DFT results

Calculations on a surface Ru atom (bonded to H, 6 Al and 4 Ru; level with the adsorbate-free surface's top heavy atom) beside intact adsorbed SiMe3(NMe2) on pristine RuAl(110) (1.00 nm⁻² coverage) with PBEsol ΔSCF on r2SCAN+rVV10 geometries (remark: its lab check passed, but had no case like this) yield a ΔEB(Ru 3d5/2) relative to the substrate line of -0.05 eV.